Simulation summary

ωB97M-V/SMD//B3LYP-D4 predicts that the intermediate in the aqueous cleavage of the Si-O bond of Si(CH3)2(OH)-OSiH3 (a cluster model of a low-k organosilicate) by H2F3⁻ (3 further explicit waters, etchant at 1 mol/L, associative path; at this point: adduct) has a WBI of the Si–O bond to the leaving group of 0.47, an intrinsic atomic orbital (IAO) charge on the Si center of 1.69 e, a leaving-oxygen IAO charge of -1.02 e and a WBI(Si–F, new bond) of 0.40.

ωB97M-V//r2SCAN+rVV10 gives the etch step (*N)2(*NH)Si(NH2) + HI(g) → (*N)2(*NH)SiI + NH3(g) (HI replacing NH2) on β-Si3N4(0001) with 6.0 NH2 and 6.0 NH per nm² (1.50 nm² cell) (remark: r2SCAN+rVV10 missed its lab check on barriers; a higher saddle may lie on the way; the saddle covers only a later part of the step; the saddle may be that of another motion) an E(TS) − E(adsorbed state) of 1.90 eV.

r2SCAN ΔSCF gives an O atom (neighbours Zn at 1.94 Å (which has 4 O), Zn at 2.05 Å (4 O), In at 2.07 Å (5 O), Zn at 2.13 Å (4 O); 1.94 Å from the defect) at an O vacancy (charge +2; the missing O was bonded to 1 In, 1 Ga and 1 Zn; nearest metals Zn at 1.9 Å, In at 2.2 Å, Zn at 2.5 Å, Ga at 3.1 Å and Zn at 3.4 Å) in amorphous InGaZnO4 quenched at 270 K/ps (remark: not checked against measurements; a learned potential made the glass; includes a lasting rearrangement of the glass; without the cell's charged background, about 0.2 eV higher per unit of positive charge) a XPS chemical shift ΔE_b of the O 1s level relative to its mean in the defect-free film of 0.18 eV.

CCSD(T) with measured sublimation enthalpies gives the reaction Mo(CH2CHCH2)Cp(CO)2(g) + 14/3 O3(g) → Mo(s) + 6 CO2(g) + 4 CO(g) + 5 H2(g) a reaction enthalpy at 298 K of -34.77 eV.

binary-encounter-Bethe (BEB) theory on G0W0 levels//ωB97X-D3(BJ) gives gaseous PdCp(NH2) (name: amido(cyclopentadienyl)palladium) (remark: not checked against measurements) a total electron impact ionisation cross-section at 50 eV of 21.2 Å², a total electron impact ionisation cross-section at 70 eV of 22.3 Å², a total electron impact ionisation cross-section at 100 eV of 21.7 Å², a total electron impact ionisation cross-section at 200 eV of 17.5 Å², a total electron impact ionisation cross-section at 500 eV of 10.4 Å² and a total electron impact ionisation cross-section at 1000 eV of 6.33 Å².

r2SCAN+rVV10 gives an F atom (bonded to 3 Co of the surface) of adsorbed atomic F on pristine Co(0001) (coverage 1.19 per nm²) a smallest r(F–Co) to a substrate atom of 2.02 Å, a largest F(adsorbate)–Co(surface) bond distance of 2.03 Å and a perpendicular height above the outermost heavy atom of the adsorbate-free substrate of 1.5 Å.

LDA gives polar orthorhombic (Pca21) ZrO2 with N on 1.56% of the anion sites and Cl on 1.56% of the anion sites (stress-free, Zr32O62NCl cell, single domain, axis 1 the long one and 3 along the polarization as counted from fluorite) (remark: not checked against measurements) an elastic stiffness constant C11 of 397 GPa, an elastic stiffness constant C22 of 383 GPa, an elastic stiffness constant C33 of 365 GPa, an elastic stiffness constant C23 of 130 GPa, an elastic stiffness constant C13 of 123 GPa and an elastic stiffness constant C12 of 163 GPa.

PBEsol on r2SCAN+rVV10 geometries gives a shorted capacitor of polar (Pca21) Hf0.5Zr0.5O2 (001) between Si-ended CoSi2(001) electrodes (8 cation planes thick, ordered alloy, fluorite-type CoSi2 strained to fit the film, abrupt single-domain model, polarization counted from cubic fluorite, with 1 O added for each outermost cation at its top interface, at the bottom electrode) (remark: the same calculation in r2SCAN+rVV10 missed its lab check; the electrode is strained by up to 5.1%; an electrode reconstructed; includes any change in the interface's bonding) a change in the interfacial barrier E_C − E_F on ferroelectric switching (P away from minus toward the electrode) of -0.03 eV.

HSE06 on r2SCAN+rVV10 geometries predicts that tetragonal Hf0.5Zr0.5O2 (P42/nmc) whose O sites are 3.12% vacant, uncompensated (clamped to the polar phase's (111) plane at 0% biaxial strain, in its own lowest orientation, one quasi-random Hf16Zr16O62 cell) (remark: the same calculation in r2SCAN+rVV10 missed its lab check) has a relative energy with respect to the ferroelectric Pca2_1 film of 44.6 meV per formula unit.

HSE06 on r2SCAN+rVV10 geometries predicts that layered hexagonal (held flat) GaN with Mg on 16.7% of the cation sites and Zr on 16.7% of the cation sites (clamped to the wurtzite phase's (0001) plane at +2% biaxial strain, one quasi-random Ga32Mg8Zr8N48 cell) (remark: not checked against measurements) has an energy relative to the wurtzite film of 245.9 meV per formula unit.

vdW-DF2 predicts that WCl5 adsorbed on bare Ta(110) (coverage 0.81 per nm², reacted: split into WCl (on Ta) and 4 × Cl (on Ta), 4 W-Cl bonds opened) (remark: the same calculation in r2SCAN+rVV10 missed its lab check; other products may be lower) has a reactive adsorption energy relative to the gas-phase molecule (negative = exothermic) of -7.72 eV.

LAK on r2SCAN geometries predicts that a Ga atom (bonded to 4 O; 3.34 Å from the defect) at interstitial H (charge -1; as a hydroxyl; nearest metals Ga at 2.4 Å, Ga at 2.6 Å, Zn at 2.6 Å, Zn at 2.8 Å and Zn at 3.0 Å) in amorphous Ga-Zn oxide (Ga:Zn = 1:2) (remark: such values missed their lab check; a learned potential made the glass; metals trap two of the electrons, and in HSE06 such forms are almost never as stable as charge +1; the sign means little, as η is near 1) has a nuclear quadrupole coupling constant C_Q of ⁷¹Ga of 23.1 MHz.

r2SCAN+rVV10 predicts that a surface Zr atom (bonded to 6 O, and to O of the adsorbate; 1.1 Å below the adsorbate-free surface's top heavy atom) beside reacted MeOH (split into CH3O (on Zr) and H (on O)) on bare (001) surface of monoclinic ZrO2 (coverage 0.93 per nm²) (remark: the surface is metastable, as it has a lower form; other products may be lower) has a distance from Zr to its nearest bonded O neighbour of 2.04 Å, a longest Zr–O bond length of 2.44 Å and a Zr(surface)-O(adsorbate) bond distance of 2.17 Å.

RPBE//rev-vdW-DF2 predicts that the reaction WH2Cp2* → WHCp2* + H* on W(110) (remark: it probably has a faster way to split) has a transition-state energy referenced to the vapor-phase reactant of -2.59 eV.

optB88-vdW//rev-vdW-DF2 gives CH3N* → CH3* + N* on the Mo/Si-terminated (110) surface of tetragonal MoSi2 (remark: not checked against measurements) an energy of reaction with all species adsorbed separately of -0.02 eV.

r2SCAN+rVV10 gives a neutral Bi atom on Ge's site in clean (001) surface of germanium with 2×1 periodicity (1.28 nm² cell) a mean Bi–host bond distance with Bi in the 2nd atomic layer of 2.75 Å, an average length of the Bi–host bonds in the third atomic layer, in the trough between dimer rows of 2.72 Å, a mean Bi–host bond length in the third atomic layer (under a dimer row) of 2.90 Å, an average length of the Bi–host bonds in the fourth atomic layer, in the trough between dimer rows of 2.72 Å, a mean bond length of Bi to its host neighbors in the fourth layer below a dimer row of 2.71 Å and a mean bond length ⟨d(Bi–host)⟩ for Bi at a site in the 6th atomic layer of 2.69 Å.

PBEsol on r2SCAN geometries predicts that Fe at the C position in hexagonal V2AlC (space group #194) (remark: not checked against measurements) has a dissolution energy of Fe with bulk Fe and diamond as reference states of 4.53 eV.

ωB97M-V//ωB97X-D3(BJ) predicts that the gas-phase dissociation Hf(NH2)(NMe2)⁺ → Hf(NH2) + NMe2⁺ (rearranged) (remark: not checked against measurements) has an energy change on dissociation at 0 K of 3.52 eV.

PBEsol on r2SCAN geometries gives vacancy-mediated migration of Ag in trigonal Ni2Al3 (space group #164) (on Al's site, paired with a vacancy of Al) (remark: not checked against measurements; the host rearranges differently round the pair and the lone vacancy; in the lowest pair an atom of Ni has filled the Al vacancy and left its own site empty) a vacancy–solute binding energy, positive for attraction of 0.27 eV.

r2SCAN+rVV10 gives the band of the twist of CH2 bonded to C and Si (mixed with the rock of CH3 bonded to C; one mode per cell) at the reacting site before the step O-H* + O-Si(nPr)Cl2* → (O)2Si(nPr)Cl* + HCl (earlier: Si(nPr)Cl3 binds at O-H and loses Cl as HCl) on amorphous SiO2 surface carrying 4.1 × 10¹⁴ OH/cm² (1.5 nm² cell) (remark: not checked against measurements; one small patch, and a learned potential made the glass) an infrared intensity per cell for polarization perpendicular to the surface of 0.5 km/mol.

r2SCAN+rVV10 gives near-interface trivalent silicon (two Si back bonds, one O back bond), HfO2 on Si(001) (0.6 Å into the Si from interface 2, the lower (001) face of Si against HfO2, total charge 0, reaction: among the atoms of Si• + HF, a step that breaks Hf-F and O-Hf and forms Si-F) (remark: one path at one site in one model; a more direct path may be much lower; not checked against measurements) an E_TS − E(DB⁰) − E(HF, gas) of -0.31 eV.

rev-vdW-DF2 predicts that SiH3Cl adsorbed on the Si-terminated (10-12) face of NbSi2 after preadsorption of 7.8 CH3 species per nm² (1.53 nm² cell) (remark: this method missed its lab check on clean surfaces; the surface itself rearranges; the layer rearranges into a higher form than its reference, and a lower one may exist; an adsorbed state may be short-lived; may include a further rebuilding of the surface) has an E_ads − E_ads(clean surface), positive if weaker of 0.67 eV.

CCSD(T)//ωB97X-D3(BJ) predicts that gaseous SnHEt3 (name: triethylhydridotin) (remark: not checked against measurements; the ion is at best metastable) has an EA_adiab of -0.67 eV and a first VDE of the corresponding monoanion of 0.68 eV.

GGA-PBEsol gives W diffusion along the Σ5 (210)[001] symmetric tilt grain boundary in fcc Rh (remark: the same calculation in r2SCAN missed its lab check) a ΔE_seg (reference: most stable solute site in bulk Rh, negative = segregation favored) of -0.08 eV.